First-principles data

Task: estimate the r2SCAN result for SnNi₆Ta [P4/mmm].
Answer: phonon-limited basal-plane resistivity at room temperature 34.84 micro-ohm cm, phonon-induced electrical resistivity in the c direction at room temperature 46.62 micro-ohm cm, electron-phonon coupling strength λ 0.215 and electron mean free path at room temperature 7.180 nm

Q: What does r2SCAN give for ZrSc₄O₄ [I4/m]?
A: The phonon-limited basal-plane resistivity at room temperature is 46.52 micro-ohm cm, the phonon-induced electrical resistivity in the c direction at room temperature is 79.10 micro-ohm cm, the electron-phonon coupling strength λ is 0.757 and the electron mean free path at room temperature is 2.731 nm.

Q: What does r2SCAN give for Ni₂PtSi [I4/mcm]?
A: The phonon-limited basal-plane resistivity at room temperature is 14.35 micro-ohm cm, the phonon-induced electrical resistivity in the c direction at room temperature is 25.82 micro-ohm cm, the electron-phonon coupling strength λ is 0.091 and the electron mean free path at room temperature is 16.90 nm.

Task: estimate the PBEsol result for In₅Sr [P6/mmm].
Answer: phonon-limited basal-plane resistivity at room temperature 26.02 micro-ohm cm, phonon-induced electrical resistivity in the c direction at room temperature 57.71 micro-ohm cm, electron-phonon coupling strength λ 0.956 and electron mean free path at room temperature 4.675 nm

Task: estimate the r2SCAN result for Mo4GaGe [P4/mmm].
Answer: phonon-limited basal-plane resistivity at room temperature 56.23 micro-ohm cm, phonon-induced electrical resistivity in the c direction at room temperature 49.89 micro-ohm cm, electron-phonon coupling strength λ 1.223 and electron mean free path at room temperature 2.204 nm

Task: estimate the PBEsol result for Ir₂Rh [I4/mmm].
Answer: phonon-limited basal-plane resistivity at room temperature 4.787 micro-ohm cm, phonon-induced electrical resistivity in the c direction at room temperature 5.731 micro-ohm cm, electron-phonon coupling strength λ 0.371 and electron mean free path at room temperature 8.840 nm

Task: estimate the r2SCAN result for LuCuSn [P63mc].
Answer: phonon-limited basal-plane resistivity at room temperature 14.29 micro-ohm cm, phonon-induced electrical resistivity in the c direction at room temperature 43.94 micro-ohm cm, electron-phonon coupling strength λ 0.079 and electron mean free path at room temperature 33.00 nm

Task: estimate the PBEsol result for palladium (Pd) [Fm3̄m] (+1.6% axial strain along [111] at fixed cross-section).
Answer: phonon-limited basal-plane resistivity at room temperature 8.287 micro-ohm cm, phonon-induced electrical resistivity in the c direction at room temperature 8.848 micro-ohm cm, electron-phonon coupling strength λ 0.340 and electron mean free path at room temperature 7.335 nm
When unstrained Pd (Fm-3m) is measured, the resistivity is 10.73 μΩ cm (polycrystal, 298 K) and the resistivity is 11 μΩ cm (bulk).

Task: estimate the PBEsol result for Ba3Ca [P4/mmm].
Answer: phonon-limited basal-plane resistivity at room temperature 81.15 micro-ohm cm, phonon-induced electrical resistivity in the c direction at room temperature 93.64 micro-ohm cm, electron-phonon coupling strength λ 0.472 and electron mean free path at room temperature 4.094 nm

Task: estimate the r2SCAN result for V₂Ta₂CN [P3m1].
Answer: phonon-limited basal-plane resistivity at room temperature 26.13 micro-ohm cm, phonon-induced electrical resistivity in the c direction at room temperature 20.76 micro-ohm cm, electron-phonon coupling strength λ 0.400 and electron mean free path at room temperature 6.016 nm

Q: What does r2SCAN give for ZnNi₂Y [R3̄m]?
A: The phonon-limited basal-plane resistivity at room temperature is 11.33 micro-ohm cm, the phonon-induced electrical resistivity in the c direction at room temperature is 32.98 micro-ohm cm, the electron-phonon coupling strength λ is 0.291 and the electron mean free path at room temperature is 7.958 nm.

Q: What does PBEsol give for AgPt₃ [P6̄m2]?
A: The phonon-limited basal-plane resistivity at room temperature is 8.931 micro-ohm cm, the phonon-induced electrical resistivity in the c direction at room temperature is 16.69 micro-ohm cm, the electron-phonon coupling strength λ is 0.412 and the electron mean free path at room temperature is 7.017 nm.